* amorphous mixed oxide of indium, gallium and zinc in the atomic proportions 10:1:1, 11 O atoms (those within 4 Å of the defect) at an O vacancy (charge 0; the missing O was bonded to 4 In; nearest metals In at 1.5 Å, In at 1.9 Å, In at 2.4 Å, In at 2.6 Å and In at 3.7 Å): r²SCAN (remark: not checked against measurements; a learned potential made the glass; includes a lasting rearrangement of the glass) mean initial-state O 1s binding-energy shift (relative to the same atoms without the defect) 0.17 eV
* interstitial H in amorphous In-Sc oxide (In:Sc = 5:1), mean over sites: HSE06 (relaxed in HSE06) (remark: a learned potential made the glass; not checked against measurements; in r2SCAN it would probably ionise first at some sites) lowest single-hop barrier (charge -1, H moves among the metals) 0.78 eV
* amorphous In-Ga-Zn oxide (In:Ga:Zn = 5:1:3), O atom (neighbours Ga at 1.83 Å (which has 4 O), In at 2.07 Å (5 O), In at 2.18 Å (6 O)), defect-free, quenched sample 5, 1 eV broadening, energy scale calibrated to ZnO's measured peak: r²SCAN with a full core hole (remark: not checked against measurements; a learned potential made the glass) peak cross-section of the O K-edge absorption (1st of 2 peaks) 1.17 Mb, peak cross-section of the O K-edge absorption (2nd of 2 peaks) 1.02 Mb
* amorphous mixed oxide of indium, gallium and zinc in the atomic proportions 1:3:2, O atom (bonded to 1 In, 1 Ga and 1 Zn at 1.87 to 2.13 Å), defect-free, melt-quenched sample 8: LAK on r²SCAN geometries (remark: such values missed their lab check; a learned potential made the glass) quadrupole coupling C_Q of ¹⁷O 3.88 MHz
* amorphous SiO2 with 4.1 F per nm², etch step (*O)SiF3 + COF2(g) → *OCOF + SiF4(g) (COF2 breaking the last Si-O back bond; once the site has reacted with 2 HF), at the Si that starts bonded to F at 1.56, F at 1.57, F at 1.57 and O at 1.60 Å, whose 1.60 Å bond breaks, 1.45 nm² cell: transition-state theory on HSE06-D3(BJ)//r²SCAN+rVV10 with a ωB97M-V cluster correction (remark: r2SCAN+rVV10 missed its lab check on barriers; one patch of a glass that a learned potential made; one site of one small amorphous model; the surface is metastable, as it has a lower form) log10 of the rate of crossing the barrier in s⁻¹ (from the gas at 1 Torr, per free site, 25 °C) -38.8, log10 of the rate of crossing the barrier in s⁻¹ (from the gas at 1 Torr, per free site, 250 °C) -22.4, log10 of the rate of crossing the barrier in s⁻¹ (from the gas at 1 Torr, per free site, 600 °C) -13.5, log10 of the rate constant of crossing the barrier in s⁻¹ (from the adsorbed state, 25 °C) -32.4, log10 of the rate constant of crossing the barrier in s⁻¹ (from the adsorbed state, 250 °C) -14.2, log10 of the rate constant of crossing the barrier in s⁻¹ (from the adsorbed state, 600 °C) -4.5
* monoclinic hafnium oxide, In-Al pair (In_Hf–Al_Hf), charge -1, spin 1/2, about C1 symmetry, nucleus: Hf with 7 O at 2.03 to 2.28 Å, 3.68 Å from the atom with the most spin: r²SCAN on HSE06 geometries (remark: this charge is never the stable one) net spin on the atom (in its Voronoi cell) 0.000 electrons
* baddeleyite (zirconia), Y at the Zr position (Y_Zr), charge +1, spin 1, about C1 symmetry, nucleus: Y with 7 O at 2.17 to 2.37 Å, part of the defect, 2.37 Å from the atom with the most spin: DD-PBE0 on HSE06 geometries (remark: a lower, rearranged state exists; the isotropic part lacks core polarization) isotropic ⁸⁹Y hyperfine coupling a 2.45 MHz, axial ⁸⁹Y hyperfine coupling b (A∥ = a + 2b) -0.21 MHz
* clean (001) face of TiSi2 in the C54 structure, O atom (in C6O5W; bonded to C, and to Ti of the surface; one of 2 alike) of reacted W(CO)6 (split into C6O5W (on Si and Ti) and O (on Si and Ti)), coverage 0.64 × 10¹⁴ cm⁻²: r²SCAN ΔSCF on r²SCAN+rVV10 geometries (remark: its lab check passed, but had no case like this; the thin slab distorts; the surface is metastable, as it has a lower form; other products may be lower) core-level O 1s binding energy (from the Fermi level, calibrated to one measured line) 533.09 eV
* clean iridium (111) surface, ordered monolayer of the alcohol C12H26O (R-OH → RO* + ½ H2, R = dodecyl): r²SCAN+rVV10 on rev-vdW-DF2 geometries (remark: this kind of calculation missed its lab check) packing density with the lowest energy per molecule (out of 3.93, 4.49 and 5.24) 3.93 molecules/nm²
* amorphous mixed oxide of indium, gallium and zinc in the atomic proportions 1:3:6, O atom (bonded to 1 In, 1 Ga and 2 Zn; 3.14 Å from the defect) at an O vacancy (charge 0; the missing O was bonded to 3 In and 1 Zn; nearest metals In at 2.0 Å, Zn at 2.4 Å, In at 2.5 Å, In at 2.5 Å and In at 3.0 Å): r²SCAN (remark: not checked against measurements; a learned potential made the glass; it may ionize in a larger cell; with the core hole its sign may differ) initial-state O 1s binding-energy shift (relative to its element's mean in the defect-free film) 0.17 eV, initial-state O 1s binding-energy shift (relative to the same atom without the defect) 0.13 eV
* the aqueous oxidation of the Ge-Ge bond of Ge(GeH3)2(OH)-GeH3 (a cluster model of germanium) by H2O2 with NH3, 3 further explicit waters, etchant at 1 mol/L, its parts already together, an alternative to the lowest path found, one-step oxidation: ωB97M-V/SMD//B3LYP-D4 (remark: this method missed its lab check; ωB97M-V's barriers for Ge and SiGe are far above those from measured etch rates) Gibbs energy barrier at 25 °C (largest rise from the reactants or any minimum reached first) 111.3 kJ/mol
* a free-standing (100) film of 8 cation layers cut from tetragonal (P42/nmc) Hf0.5Zr0.5O2, indexed on a 3.6 × 3.6 × 5.2 Å cell, Hf and Zr in alternate planes, 1×2 cell, bare: r²SCAN+rVV10 (remark: not checked against measurements; it may have no barrier to the lower form; only metastable) spacing between cation layers 1 and 2 (counted from the face with the higher vacuum level) 1.474 Å, spacing between cation layers 2 and 3 (counted from the face with the higher vacuum level) 2.001 Å, spacing between cation layers 3 and 4 (counted from the face with the higher vacuum level) 1.678 Å, spacing between cation layers 4 and 5 (counted from the face with the higher vacuum level) 1.930 Å, spacing between cation layers 5 and 6 (counted from the face with the higher vacuum level) 1.625 Å, spacing between cation layers 6 and 7 (counted from the face with the higher vacuum level) 2.130 Å